Relaxed structures from a DFT study of Zn substituting for Al at the Σ3 (111)[1-10] symmetric tilt grain boundary in CsCl-type NiAl

They can include metastable forms and reference structures, such as a clean host or a free molecule. Learned potentials proposed many of the starting structures, and made any amorphous part.

A bicrystal and its third vector (Al63Ni64Zn), relaxed in r2SCAN:
128
Lattice="8.0999 0 0 4.05 7.0148 0 0.0001 0.0001 27.1218" pbc="T T T"
Al 1.014 0.586 -0.001
Al 5.064 0.586 0
Al 3.039 4.094 0
Al 7.09 4.094 0
Ni 5.064 2.924 1.181
Ni 9.114 2.925 1.183
Ni 7.09 6.431 1.183
Ni 11.139 6.431 1.183
Al 3.039 1.755 1.755
Al 7.09 1.755 1.755
Al 5.064 5.263 1.755
Al 9.115 5.262 1.758
Ni 1.015 0.586 2.581
Ni 5.065 0.587 2.581
Ni 3.04 4.093 2.581
Ni 7.089 4.093 2.581
Al 5.066 2.925 3.522
Al 9.116 2.927 3.524
Al 7.092 6.432 3.524
Al 11.14 6.432 3.524
Ni 3.044 1.758 4.285
Ni 7.09 1.758 4.285
Ni 5.067 5.262 4.285
Ni 9.117 5.264 4.294
Al 1.018 0.588 5.107
Al 5.068 0.588 5.115
Al 3.042 4.095 5.115
Al 7.093 4.095 5.116
Ni 5.068 2.927 5.971
Ni 9.118 2.927 5.976
Ni 7.093 6.434 5.976
Ni 11.143 6.434 5.976
Al 3.045 1.758 6.779
Al 7.091 1.758 6.779
Al 5.068 5.263 6.779
Al 9.118 5.265 6.785
Ni 1.017 0.588 7.548
Ni 5.067 0.587 7.592
Ni 3.042 4.096 7.592
Ni 7.093 4.096 7.592
Al 5.069 2.927 8.447
Al 9.119 2.916 8.453
Al 7.084 6.44 8.452
Al 11.153 6.44 8.452
Ni 3.061 1.768 9.271
Ni 7.078 1.768 9.27
Ni 5.069 5.246 9.27
Ni 9.119 5.266 9.275
Zn 1.02 0.589 10.009
Al 5.07 0.587 10.04
Al 3.043 4.098 10.04
Al 7.097 4.098 10.04
Ni 5.072 2.929 10.978
Ni 9.122 2.941 10.984
Ni 7.108 6.431 10.985
Ni 11.137 6.43 10.984
Al 3.045 1.758 11.8
Al 7.1 1.758 11.799
Al 5.072 5.271 11.799
Al 9.122 5.267 11.808
Ni 1.023 0.591 12.375
Ni 5.073 0.594 12.38
Ni 3.051 4.097 12.38
Ni 7.095 4.097 12.38
Al 5.072 2.929 13.56
Al 9.122 2.928 13.56
Al 7.096 6.437 13.56
Al 11.149 6.437 13.56
Ni 1.023 0.591 14.735
Ni 5.073 0.592 14.742
Ni 3.049 4.098 14.742
Ni 7.098 4.098 14.742
Al 3.048 1.76 15.319
Al 7.098 1.76 15.319
Al 5.073 5.268 15.319
Al 9.123 5.268 15.316
Ni 5.073 2.929 16.142
Ni 9.123 2.929 16.141
Ni 7.098 6.437 16.141
Ni 11.148 6.437 16.141
Al 1.021 0.59 17.08
Al 5.071 0.589 17.084
Al 3.045 4.097 17.084
Al 7.096 4.097 17.084
Ni 3.045 1.758 17.85
Ni 7.095 1.758 17.85
Ni 5.07 5.266 17.85
Ni 9.12 5.266 17.85
Al 5.069 2.927 18.673
Al 9.119 2.927 18.673
Al 7.094 6.435 18.673
Al 11.144 6.435 18.673
Ni 1.018 0.588 19.534
Ni 5.068 0.589 19.536
Ni 3.043 4.096 19.536
Ni 7.093 4.096 19.536
Al 3.043 1.758 20.341
Al 7.094 1.758 20.341
Al 5.069 5.266 20.341
Al 9.119 5.265 20.341
Ni 5.069 2.927 21.146
Ni 9.119 2.927 21.146
Ni 7.094 6.435 21.146
Ni 11.144 6.435 21.146
Al 1.018 0.588 22.009
Al 5.068 0.588 22.009
Al 3.043 4.096 22.009
Al 7.093 4.096 22.009
Ni 3.043 1.757 22.832
Ni 7.093 1.757 22.832
Ni 5.068 5.265 22.832
Ni 9.118 5.265 22.833
Al 5.067 2.926 23.598
Al 9.117 2.926 23.598
Al 7.092 6.433 23.598
Al 11.142 6.433 23.598
Ni 1.015 0.586 24.541
Ni 5.065 0.586 24.541
Ni 3.04 4.094 24.541
Ni 7.09 4.094 24.541
Al 3.04 1.756 25.364
Al 7.09 1.755 25.364
Al 5.065 5.263 25.364
Al 9.115 5.263 25.364
Ni 5.065 2.924 25.94
Ni 9.115 2.924 25.941
Ni 7.089 6.432 25.941
Ni 11.14 6.432 25.941

A bicrystal and its third vector (Al31Ni32Zn), relaxed in r2SCAN:
64
Lattice="4.05 0 0 0 7.0148 0.0019 0.0002 0.0072 27.1159" pbc="T T T"
Al 1.014 0.585 0
Al 3.039 4.094 0
Ni 1.014 2.925 1.184
Ni 3.04 6.43 1.187
Al 3.039 1.755 1.75
Al 1.015 5.263 1.756
Ni 1.014 0.588 2.585
Ni 3.04 4.094 2.583
Al 1.015 2.928 3.523
Al 3.04 6.433 3.526
Ni 3.04 1.76 4.278
Ni 1.015 5.263 4.289
Al 1.015 0.588 5.112
Al 3.04 4.096 5.119
Ni 1.015 2.927 5.971
Ni 3.041 6.435 5.976
Al 3.04 1.761 6.776
Al 1.016 5.264 6.782
Ni 1.014 0.588 7.556
Ni 3.041 4.097 7.6
Al 1.016 2.919 8.449
Al 3.04 6.447 8.453
Ni 3.041 1.78 9.268
Ni 1.015 5.25 9.271
Zn 1.016 0.59 10.011
Al 3.041 4.103 10.041
Ni 1.016 2.945 10.979
Ni 3.042 6.43 10.984
Al 3.041 1.763 11.794
Al 1.017 5.276 11.801
Ni 1.016 0.601 12.372
Ni 3.042 4.102 12.378
Al 1.016 2.934 13.556
Al 3.041 6.445 13.556
Ni 1.016 0.6 14.732
Ni 3.042 4.106 14.739
Al 3.041 1.767 15.317
Al 1.016 5.275 15.313
Ni 1.016 2.936 16.139
Ni 3.041 6.442 16.137
Al 1.016 0.598 17.077
Al 3.041 4.106 17.081
Ni 3.041 1.768 17.847
Ni 1.016 5.276 17.844
Al 1.016 2.937 18.67
Al 3.042 6.444 18.669
Ni 1.017 0.599 19.53
Ni 3.041 4.105 19.532
Al 3.042 1.767 20.338
Al 1.017 5.275 20.336
Ni 1.017 2.937 21.142
Ni 3.043 6.443 21.141
Al 1.017 0.598 22.003
Al 3.041 4.105 22.004
Ni 3.041 1.767 22.829
Ni 1.016 5.274 22.828
Al 1.015 2.937 23.593
Al 3.041 6.444 23.594
Ni 1.015 0.599 24.536
Ni 3.038 4.107 24.537
Al 3.04 1.767 25.359
Al 1.014 5.275 25.359
Ni 1.015 2.936 25.934
Ni 3.039 6.444 25.936

A bicrystal and its third vector (Al15Ni16Zn), relaxed in r2SCAN:
32
Lattice="4.05 0 0.0007 2.025 3.5074 0.0007 0.0044 0.0027 27.1339" pbc="T T T"
Al 1.015 0.589 0
Ni 5.064 2.927 1.189
Al 3.039 1.758 1.754
Ni 1.014 0.589 2.588
Al 5.065 2.927 3.53
Ni 3.04 1.757 4.284
Al 1.015 0.588 5.124
Ni 5.066 2.926 5.98
Al 3.04 1.757 6.785
Ni 1.014 0.587 7.578
Al 5.066 2.927 8.464
Ni 3.041 1.758 9.271
Zn 1.016 0.589 10.026
Ni 5.068 2.929 10.994
Al 3.042 1.76 11.797
Ni 1.017 0.592 12.384
Al 5.07 2.931 13.563
Ni 1.022 0.594 14.74
Al 3.047 1.763 15.326
Ni 5.072 2.933 16.147
Al 1.023 0.595 17.086
Ni 3.049 1.764 17.857
Al 5.075 2.934 18.679
Ni 1.027 0.596 19.545
Al 3.052 1.765 20.351
Ni 5.077 2.934 21.152
Al 1.027 0.595 22.02
Ni 3.052 1.764 22.841
Al 5.076 2.933 23.61
Ni 1.026 0.594 24.555
Al 3.05 1.763 25.371
Ni 5.076 2.932 25.956
